Within r2SCAN + T-matrix, Sb on B's site in cubic BAs (space group F-43m) (neutral) (remark: not checked against measurements; rough, as its electronic state depends on the k-points; rough, as an atom is too loosely held to be harmonic) is found to have a resonance frequency for phonon scattering of 1.2 THz.
Within PBEsol + Boltzmann transport with a constant mean free path, Ba5Al5Sn (space group #187) (r2SCAN-relaxed structure) (remark: not checked against measurements) is found to have a Δρ_⊥/ρ_0 (orbital, averaged over three axes, Bλ = 100 T·nm) of 1.8 %, a Δρ_⊥/ρ_0 (orbital, averaged over three axes, Bλ = 1000 T·nm) of 38 %, a longitudinal orbital MR ratio [ρ(B) − ρ(0)]/ρ(0) at Bℓ = 100 T nm, three-axis mean of 0.58 % and a longitudinal orbital MR ratio [ρ(B) − ρ(0)]/ρ(0) at Bℓ = 1000 T nm, three-axis mean of 10 %.
H at the Σ17 (410)[001] symmetric tilt grain boundary in fcc Cu (interstitially segregated, 3.79 solute atoms per square nanometre) was studied in PBEsol + Landauer transport (remark: the same calculation in r2SCAN missed its lab check on pure metals' clean boundaries; may not be converged), where its added area-specific resistance vs. the undoped boundary equals 0.067 fΩ m², its specific resistance equals 0.195 fΩ m², its mean electron reflection probability equals 18.2 % and its Landauer G/A equals 0.9323 ×10¹⁵ S/m².
Within GGA-PBEsol, tetragonal (P42/nmc) HfO2 with Ca on 3.12% of the cation sites and compensating vacancies on 1.56% of the O sites (clamped to the polar phase's (111) plane at -2% biaxial strain, in its own lowest orientation, one quasi-random Hf31CaO63 cell) (remark: the same calculation in r2SCAN+rVV10 missed its lab check; the tetragonal cell is distorted, and is tetragonal only on average; functionals disagree widely; the atoms moved further after the cell was relaxed, which leaves some stress) is found to have a mean static relative permittivity at constant strain of 20.2, a zero-frequency out-of-plane permittivity, strain-clamped, with the fourfold axis roughly 55° from the film normal of 15.6, a minimum principal value of the static relative permittivity tensor at fixed strain of 15.0, an intermediate principal clamped static permittivity ε^S of 16.3 and a largest principal static ε_r at constant strain of 29.2.
Within ωB97M-V//ωB97X-D3(BJ), the gas-phase ion-pair formation e⁻ + TaEtCl4 → TaEtCl3⁺ (rearranged) + Cl⁻ + e⁻ (remark: not checked against measurements) is found to have a thermodynamic threshold energy at 0 K of 6.93 eV.
A Ta atom (bonded to 5 Cl, and to O of the surface) of intact adsorbed TaCl5 on HfO2(-111) (monoclinic, hydroxylated, 2.3 terminal OH nm⁻² + 2.3 bridging OH nm⁻²) (at a coverage of 0.76/nm²) was studied in PBEsol ΔSCF on r2SCAN+rVV10 geometries (remark: its lab check passed, but had no case like this; its calibration, in a metal, may not carry over; a bond of the surface opens; less sure, as electrons probably drifted into a level that the hole pulls down; less sure for a transition metal in a compound), where its E_B(Ta 4f7/2) (adsorbate-free surface E_vac = 0, calibrated to one experimental line) equals 31.29 eV.
the reaction MoCp(CO)(NO)* → MoCp(CO)* + NO* on Mo(111) was studied in rev-vdW-DF2 (remark: this method puts whole depositions too far uphill), where its reaction energy with each species adsorbed separately equals 0.00 eV.
the Pt_Ru substitutional defect in the outermost plane of the stepped Ru(10-15) facet was studied in r2SCAN+rVV10 on rescaled rev-vdW-DF2 geometries (remark: the same calculation in rev-vdW-DF2 missed its lab check on pure metals), where its E_f(Pt_Ru) with respect to solid Pt and Ru equals -0.88 eV and its seg. energy (ref. like site at depth 3.9 Å, negative favors this site) equals -0.85 eV.
A C atom (bonded to 3 H and N; one of 4 alike) of intact adsorbed SiMe2(NMe2)2 on adsorbate-free Rh (111) facet (at a coverage of 1.01/nm²) was studied in r2SCAN on r2SCAN+rVV10 geometries, where its ground-state Bader charge of C equals 0.25 e, its Bader charge on C in the core-hole state, including the charge of the hole equals -0.80 e, its adsorbate's uptake of Bader electrons in response to core ionisation (overstates the charge transfer) equals 0.48 and its range of initial-state C 1s core-level shifts among like atoms (max − min) equals 0.06 eV.
The reaction MoF6 → MoF6* (between the inhibitors) at a full inhibitor layer of butylphosphonic acid (bound by BuPO3H2 → PC4H10O3* + ½ H2; 5.6 per nm²), less one molecule per cell, on bare (100) face of TiN (surface cell area 1.78 nm², p = 10 Pa) was studied in transition-state theory on r2SCAN+rVV10 (remark: not checked against measurements; from a constrained structure, not a true saddle; the adsorbed precursor is ionized, so this holds only at about one per cell; the top may be a constrained point on the way into the layer; with estimated vibrations), where its log10 of net reaction events per site per second at 250 °C, disregarding competing reactions equals 4.2, its log10 of net reaction events per site per second at 400 °C, disregarding competing reactions equals 4.1 and its log10 of net reaction events per site per second at 550 °C, disregarding competing reactions equals 4.1.
Within r²SCAN, Nb4AlC3 MAX phase (r2SCAN-relaxed structure) is found to have a ⟨v_F⟩ of 4.29 ×10⁵ m/s.
Within r²SCAN, interstitial H near the interface of SiO2 on Si(001) (model 3) (5.6 Å into the amorphous SiO2 from interface 1, bonded to 1 O at charge +1, bonded to 1 Si at charge -1) (remark: one site in one model; its depth differs with its charge; the same calculation in HSE06 missed its lab check) is found to have an energy of the +1/-1 charge transition level above the valence-band maximum of silicon of 0.64 eV.
Within HSE06//r2SCAN+rVV10, the reaction O(surface) + Cl2(g) → 2 Cl(surface) + 1/2 O2(g) on originally adsorbate-free bixbyite Y2O3(111) following oxygen-to-chlorine exchange (0.5 O removed per nm², 2 Cl added per O removed) (1.94 nm² supercell) (remark: not checked against measurements) is found to have a mean energy of reaction for building up this coverage from zero of -2.98 eV.
Mg,Mo-codoped polar orthorhombic ZrO2 (Pca2₁) with 3.12% Mg and 3.12% Mo on the cation sites (at zero stress, single quasirandom Zr30MgMoO64 supercell without domain walls, tensor axes: 1 long axis, 3 along P (P = 0 in fluorite)) was studied in HSE (remark: not checked against measurements), where its piezoelectric charge coefficient (d33) equals -2.4 pm/V, its piezoelectric charge coefficient (d31) equals -10.0 pm/V, its piezoelectric charge coefficient (d32) equals -2.4 pm/V, its piezoelectric charge coefficient (d15) equals -8.2 pm/V, its piezoelectric charge coefficient (d24) equals 6.5 pm/V and its d33,f (clamped film, along c) equals -4.84 pm/V.
Within transition-state theory on ωB97M-V//r2SCAN+rVV10, the reaction O-H* + Hf(NMe2)4 → O-Hf(NMe2)3* + HNMe2 (Hf(NMe2)4 = tetrakis(dimethylamido)hafnium) at a full inhibitor layer of bis(dimethylamino)dimethylsilane (bound by SiMe2(NMe2)2 + H* → SiC4H12N* + C2H7N; 1.8 per nm²), less one molecule per cell, on amorphous Al2O3 with 7.2 OH per 100 Å² of surface (surface cell area 1.11 nm², p = 10 Pa) (remark: not checked against measurements; crowded by its periodic images; one patch of a glass that a learned potential made; other bonds change too; the slab has a lower form; with estimated vibrations) is found to have a log10 of net reaction events per site per second at 150 °C, disregarding competing reactions of 4.1, a log10 of net reaction events per site per second at 250 °C, disregarding competing reactions of 4.1 and a log10 of net reaction events per site per second at 350 °C, disregarding competing reactions of 4.0.
the gas-phase reaction cyclo[C(CH2CH3)(SiCl3)CHCHCHCH] → EtCp + SiCl3 was studied in r2SCAN+rVV10//PBE0-D3(BJ) (remark: not checked against measurements), where its reaction enthalpy Δ_rH at T = 298 K equals 266.8 kJ/mol.
Within ωB97X-D3(BJ), gaseous RuH3⁻ (singlet, anion of: ruthenium trihydride) (remark: a ground state's spin is unsure) is found to have a Ru–H distance (center to ligand) of 1.613 Å and a H–Ru–H angle of 102 °.
the gas-phase ligand-exchange reaction AlH(CH3)2 + BCl3 → AlH(CH3)Cl + BCl2CH3 was studied in transition-state theory with Eckart tunneling on PW6B95-D3(BJ)//ωB97X-D3(BJ) (remark: not checked against measurements; overstated, as the saddle lies below the reactants), where its log10 k_HPL at 100 °C (k in cm³/molecule/s) equals -15.6, its log10 k_HPL at 200 °C (k in cm³/molecule/s) equals -15.4, its log10 k_HPL at 300 °C (k in cm³/molecule/s) equals -15.2 and its log10 k_HPL at 400 °C (k in cm³/molecule/s) equals -15.0.
Within rev-vdW-DF2, AlH2(N(CH3)2) adsorption on Al/Co-terminated CoAl(110) (remark: this method missed its lab check on binding energies) is found to have a harmonic-oscillator adsorption free energy at 10 Pa, 200 °C of -2.34 eV, a harmonic-oscillator adsorption free energy at 10 Pa, 300 °C of -2.10 eV and a harmonic-oscillator adsorption free energy at 10 Pa, 400 °C of -1.86 eV.
Within ωB97M-V//ωB97X-D3(BJ), gaseous SnH2(SiH3) (name: dihydrido(silyl)tin) is found to have a Sn-centred 5p character of the orbital holding the additional electron in the structurally relaxed anion of 62 %, a Sn-centred 5s character of the orbital holding the additional electron in the structurally relaxed anion of 20 %, a H-centred 1s character of the orbital holding the additional electron in the structurally relaxed anion of 9 %, a Si-centred 3p character of the orbital holding the additional electron in the structurally relaxed anion of 7 % and a root-mean-square (RMS) radius of the orbital occupied by the extra electron in the geometry-optimized anion of 2.0 Å.
an O vacancy near the interface of SiO2 on Si-strained Si0.75Ge0.25(001) (a-SiO2 side, 4.5 Å from interface 2, site with 2 Si nearest neighbors) was studied in HSE (remark: one site in one model; one charge is only metastable; this method missed its lab check; includes rebonding), where its ΔQ (+1/0) equals 14.5 amu^½ Å.
Mg_Si in 4H-SiC (space group #186) (4H polytype, charge 0, spin 1, on the quasi-cubic site of Si, about Cs symmetry, nucleus: Mg with 4 C at 2.06 to 2.15 Å, part of the defect, 2.15 Å from the atom with the most spin) was studied in r2SCAN on HSE06 geometries, where its ²⁵Mg NQCC equals -12.8 MHz and its Voronoi spin population of the atom equals 0.093 electrons.
Me2S2 adsorbed on α-cristobalite SiO2(101) with 4.9 single silanols per nm² (coverage 0.61 per nm², intact) was studied in r2SCAN+rVV10 (remark: this method missed its lab check), where its ΔE_ads (negative means binding) equals -0.60 eV.
P_Si–H_i in zinc-blende SiGe (space group #216) (an ordered alloy, charge 0, C3v symmetry, atom: the defect's H, with 1 P as neighbours) was studied in r²SCAN (remark: may depend on the cell's size and k-points), where its largest wavenumber from the one-atom partial Hessian (rest of the lattice frozen) equals 1756 1/cm, its Einstein wavenumber along the intermediate principal axis (all other atoms fixed) equals 892 1/cm and its lowest principal Einstein frequency of the atom with the rest of the lattice held fixed equals 887 1/cm.
an unsupported (-111) nanosheet comprising 8 cationic layers of m-ZrO2 (P21/c) (after adsorption of 4 H2O per 44 Å² on each of the two surfaces) was studied in r2SCAN+rVV10 (remark: not checked against measurements; some molecules are loosely bound and turn easily; sensitive to the arrangement of H), where its vertical distance from cation layer 1 to cation layer 2, counted from the face where the vacuum level is higher equals 3.154 Å, its vertical distance from cation layer 2 to cation layer 3, counted from the face where the vacuum level is higher equals 3.163 Å, its vertical distance from cation layer 3 to cation layer 4, counted from the face where the vacuum level is higher equals 3.165 Å, its vertical distance from cation layer 4 to cation layer 5, counted from the face where the vacuum level is higher equals 3.167 Å, its vertical distance from cation layer 5 to cation layer 6, counted from the face where the vacuum level is higher equals 3.167 Å and its vertical distance from cation layer 6 to cation layer 7, counted from the face where the vacuum level is higher equals 3.168 Å.
Sn-doped Ge (Fd-3m, 6.8×10²⁰ cm⁻³, 1.56 at.% substitutional Sn) (r2SCAN cell size and shape kept as before doping, periodically spaced neutral dopants, local point group -43m) was studied in r²SCAN (remark: not checked against measurements), where its ⟨d_NN⟩ around Sn equals 2.585 Å, its displacement of the Sn atom from its ideal lattice site equals 0.00 Å and its average first-shell distance around the replaced atom in the undoped lattice equals 2.458 Å.
Within CCSD(T)//ωB97X-D3(BJ), the gas-phase ion-pair formation e⁻ + ZrCl3Br → ZrCl3⁺ + Br⁻ + e⁻ (remark: not checked against measurements) is found to have a thermodynamic threshold energy at 0 K of 8.82 eV.
Within PBE0-D3(BJ), the gas-phase reaction HfCl(OiPr)3 → HfCl(OiPr)2 + OiPr (remark: not checked against measurements) is found to have a reaction enthalpy for bond cleavage at 298 K of 486.8 kJ/mol and a reaction entropy at a temperature of 298 K and a pressure of 1 bar of 190 J/(mol K).
Within ωB97X-D3(BJ), gaseous CHF2CHF2⁺ (doublet, cation of: 1,1,2,2-tetrafluoroethane) is found to have a C–F bond length of 1.282 Å, a C–H bond length of 1.097 Å and a r(C-C) of 2.035 Å.
Within PBE0-D3(BJ), the gas-phase reaction Mo(acac)3 → Mo(acac)2(CH3) + CH3C(O)CHCO (acac: acetylacetonate) (remark: a bond opens before this saddle, over an unknown barrier) is found to have a modulus of the imaginary harmonic frequency of the transition structure of 128 1/cm, a C–C separation in the transition state of the bond undergoing scission of 2.33 Å, a d_TS(Mo-O), breaking bond of 2.062 Å and a TS Mo···C distance (bond formation) of 2.241 Å.
an isolated pair of neutral Mn and Hg atoms (lowest electronic state found, relative to the separate atoms) was studied in scalar-relativistic MP2 (remark: not checked against measurements), where its pair potential V(r) at r = 0.3 Å equals 10978.0 eV, its pair potential V(r) at r = 0.35 Å equals 7273.3 eV, its pair potential V(r) at r = 0.8 Å equals 446.6 eV, its pair potential V(r) at r = 0.9 Å equals 273.0 eV, its pair potential V(r) at r = 1 Å equals 173.1 eV and its pair potential V(r) at r = 1.1 Å equals 113.2 eV.
the reaction H2SO4(g) + e⁻ → HOSO3(g) + H⁻(g) (parent molecule: sulfuric acid) was studied in CCSD(T)//ωB97X-D3(BJ) (remark: not checked against measurements), where its thermodynamic threshold energy at 0 K equals 3.97 eV.